1. reactant complex of the gas-phase ligand exchange Ru(dmpd)2 + Al(CH3)3 → Ru(dmpd)(CH3) + Al(dmpd)(CH3)2, singlet; dmpd: 2,4-dimethylpentadienyl: ωB97X-D3(BJ) ruthenium–carbon distance for the bond that the reaction cleaves 2.14 Å, Ru–C Mayer BO (bond cleaved in the reaction) 2.70, aluminum–carbon distance for the bond that the reaction cleaves 1.96 Å, Al–C Mayer BO (bond cleaved in the reaction) 1.07, Ru-C internuclear distance for the bond formed in going from reactants to products 4.91 Å, Mayer bond order of the Ru–C bond formed in the reaction 0.00
2. gaseous RuMe4⁺, doublet, cation of: tetramethylruthenium: ωB97X-D3(BJ) central atom–ligand distance d(Ru–C) 1.968 Å, smallest carbon–ruthenium–carbon angle 108 °, maximum C–Ru–C valence angle 110 °
3. gas-phase silylation RuCp2 + SiH4 → Ru(SiH3)Cp + CpH: ωB97X-D3(BJ) internuclear separation of the reacting Ru–C bond in the first reactant 2.17 Å, Mayer bond order of the first reactant's reacting ruthenium–carbon bond 2.44, q(Ru) (Hirshfeld, reactant 1) 0.30 e, reacting H-Si bond distance in reactant 2 1.48 Å, H-Si Mayer BO (reacting bond, reactant 2) 0.96
4. gas-phase reaction RuCp2 + C6H5OH → Ru(OC6H5)Cp + CpH, second reactant: a molecular model of a phenolic hydroxyl; surface modeled: an oxidised carbon mask, or a resist: ωB97X-D3(BJ) internuclear separation of the reacting Ru–C bond in the first reactant 2.17 Å, Mayer bond order of the first reactant's reacting ruthenium–carbon bond 2.44, q(Ru) (Hirshfeld, reactant 1) 0.30 e, reacting H-O bond distance in reactant 2 0.96 Å, H-O Mayer BO (reacting bond, reactant 2) 0.96
5. reactant complex of the gas-phase reaction Ru(C2H5)Cp(CO)2 + HOSiH2OSiH2OH → Ru(OSiH2OSiH2OH)Cp(CO)2 + C2H6, singlet; second reactant: a molecular model of a pair of neighbouring silanols; surface modeled: silica: ωB97X-D3(BJ) ruthenium–carbon distance for the bond that the reaction cleaves 2.14 Å, Ru–C Mayer BO (bond cleaved in the reaction) 0.90, hydrogen–oxygen distance for the bond that the reaction cleaves 0.97 Å, H–O Mayer BO (bond cleaved in the reaction) 0.89, Ru-O internuclear distance for the bond formed in going from reactants to products 3.78 Å, Mayer bond order of the Ru–O bond formed in the reaction 0.00
6. product complex of the gas-phase silylation RuCp2 + SiH4 → Ru(SiH3)Cp + CpH, 2S+1 = 1: ωB97X-D3(BJ) ruthenium–carbon distance for the bond that the reaction cleaves 2.12 Å, Ru–C Mayer BO (bond cleaved in the reaction) 2.38, hydrogen–silicon distance for the bond that the reaction cleaves 2.45 Å, H–Si Mayer BO (bond cleaved in the reaction) 0.00, Ru-Si internuclear distance for the bond formed in going from reactants to products 2.38 Å, Mayer bond order of the Ru–Si bond formed in the reaction 0.78
7. transition state of the gas-phase protolysis Ru(C2H5)Cp(CO)2 + HN(CH3)2 → Ru(N(CH3)2)Cp(CO)2 + C2H6, singlet-state reaction: ωB97X-D3(BJ) breaking Ru–C bond length 2.55 Å, breaking-bond Ru-C MBO 0.42, breaking H–N bond length 1.27 Å, breaking-bond H-N MBO 0.36, length of the developing ruthenium–nitrogen bond 2.09 Å, Mayer bond order of the forming Ru-N bond 0.55
8. transition state of the gas-phase reaction Ru(EtCp)(dmpd) + Si(OH)(NH2)3 → Ru(OSi(NH2)3)(EtCp) + Hdmpd, singlet path; second reactant: a molecular model of a silanol on nitride; surface modeled: silicon nitride; Hdmpd: 2,4-dimethyl-1,3-pentadiene, dmpd: 2,4-dimethylpentadienyl: ωB97X-D3(BJ) breaking Ru–C bond length 2.13 Å, breaking-bond Ru-C MBO 1.90, breaking H–O bond length 1.22 Å, breaking-bond H-O MBO 0.38, length of the developing ruthenium–oxygen bond 2.10 Å, Mayer bond order of the forming Ru-O bond 0.30
9. the gas-phase ligand exchange Ru(C2H5)Cp(CO)2 + SiH3N(CH3)2 → Ru(N(CH3)2)Cp(CO)2 + SiH3CH2CH3: ωB97X-D3(BJ) internuclear separation of the reacting Ru–C bond in the first reactant 2.13 Å, Mayer bond order of the first reactant's reacting ruthenium–carbon bond 0.91, q(Ru) (Hirshfeld, reactant 1) 0.33 e, reacting Si-N bond distance in reactant 2 1.72 Å, Si-N Mayer BO (reacting bond, reactant 2) 1.11, Hirshfeld charge on Si in the second reactant 0.34 e
10. gas-phase reaction Ru(C2H5)Cp(CO)2 + Si(NH2)4 → Ru(NH2)Cp(CO)2 + Si(NH2)3(CH2CH3), second reactant: a molecular model of an amino group; surface modeled: silicon nitride: ωB97X-D3(BJ) internuclear separation of the reacting Ru–C bond in the first reactant 2.13 Å, Mayer bond order of the first reactant's reacting ruthenium–carbon bond 0.91, q(Ru) (Hirshfeld, reactant 1) 0.33 e, reacting Si-N bond distance in reactant 2 1.72 Å, Si-N Mayer BO (reacting bond, reactant 2) 1.18, Hirshfeld charge on Si in the second reactant 0.46 e
11. the transition state of the gas-phase ligand exchange Ru(C2H5)Cp(CO)2 + AlH3 → RuHCp(CO)2 + AlH2(C2H5), singlet path: ωB97X-D3(BJ) breaking Ru–C bond length 2.83 Å, breaking-bond Ru-C MBO 0.23, breaking Al–H bond length 1.64 Å, breaking-bond Al-H MBO 0.65, length of the developing ruthenium–hydrogen bond 2.35 Å, Mayer bond order of the forming Ru-H bond 0.22
12. gas-phase reaction Ru(EtCp)(dmpd) + Si(OH)(NH2)3 → Ru(OSi(NH2)3)(dmpd) + EtCpH, second reactant: a molecular model of a silanol on nitride; surface modeled: silicon nitride; EtCpH: 1-ethylcyclopentadiene, dmpd: 2,4-dimethylpentadienyl: ωB97X-D3(BJ) internuclear separation of the reacting Ru–C bond in the first reactant 2.18 Å, Mayer bond order of the first reactant's reacting ruthenium–carbon bond 2.23, q(Ru) (Hirshfeld, reactant 1) 0.34 e, reacting H-O bond distance in reactant 2 0.96 Å, H-O Mayer BO (reacting bond, reactant 2) 0.94
13. the reactant complex of the gas-phase reaction Ru(EtCp)(dmpd) + C6H5OH → Ru(OC6H5)(dmpd) + EtCpH, singlet; second reactant: a molecular model of a phenolic hydroxyl; surface modeled: an oxidised carbon mask, or a resist; EtCpH: 1-ethylcyclopentadiene, dmpd: 2,4-dimethylpentadienyl: ωB97X-D3(BJ) ruthenium–carbon distance for the bond that the reaction cleaves 2.18 Å, Ru–C Mayer BO (bond cleaved in the reaction) 2.25, hydrogen–oxygen distance for the bond that the reaction cleaves 0.98 Å, H–O Mayer BO (bond cleaved in the reaction) 0.89, Ru-O internuclear distance for the bond formed in going from reactants to products 3.55 Å, Mayer bond order of the Ru–O bond formed in the reaction 0.00
14. gaseous Ru(CO)2, name: dicarbonylruthenium: ωB97X-D3(BJ) central atom–ligand distance d(Ru–C) 1.795 Å, angle subtended at Ru by two C atoms 86 °
15. the gas-phase ligand exchange Ru(CH3)Cp(CO)2 + AlH3 → RuHCp(CO)2 + AlH2(CH3): ωB97X-D3(BJ) internuclear separation of the reacting Ru–C bond in the first reactant 2.12 Å, Mayer bond order of the first reactant's reacting ruthenium–carbon bond 0.94, q(Ru) (Hirshfeld, reactant 1) 0.33 e, reacting Al-H bond distance in reactant 2 1.59 Å, Al-H Mayer BO (reacting bond, reactant 2) 0.95, Hirshfeld charge on Al in the second reactant 0.49 e
16. gas-phase protolysis Ru(C2H5)Cp(CO)2 + HCOOH → Ru(C2H5)(HCOO)(CO)2 + CpH: ωB97X-D3(BJ) internuclear separation of the reacting Ru–C bond in the first reactant 2.25 Å, Mayer bond order of the first reactant's reacting ruthenium–carbon bond 1.82, q(Ru) (Hirshfeld, reactant 1) 0.33 e, reacting H-O bond distance in reactant 2 0.97 Å, H-O Mayer BO (reacting bond, reactant 2) 0.95